Calculated properties

Crystal & Case & Theory & Remark & Lower bound on the base-10 logarithm of the uptake rate on W(110) relative to SiO2 at 150 °C & Lower bound on the base-10 logarithm of the uptake rate on W(110) relative to SiO2 at 250 °C & Lower bound on the base-10 logarithm of the uptake rate on W(110) relative to SiO2 at 350 °C & Upper limit of log10(R_W(110)/R_SiO2) for uptake at 150 °C & Upper limit of log10(R_W(110)/R_SiO2) for uptake at 250 °C & Upper limit of log10(R_W(110)/R_SiO2) for uptake at 350 °C \\
\hline
clean W(110) compared with amorphous SiO2 with an OH density of 4.1 nm⁻² & initial uptake of HfCl4 after the inhibitor dichlorodimethylsilane (100 Pa; a full layer wherever it stays), p_precursor = 10 Pa & transition-state theory on r2SCAN+rVV10 (no better than guessing on published processes) & this method missed its lab check on sticking probabilities; first steps on ideal surfaces, not a film's selectivity; one patch of a glass that a learned potential made; the limits are for a further step that takes 1 s or no time; the slab has a lower form; this approach missed its lab check on selectivity; uptake on W(110) is rough & -8.3 & -10.1 & -11.3 & 0.0 & 0.0 & 0.0 \\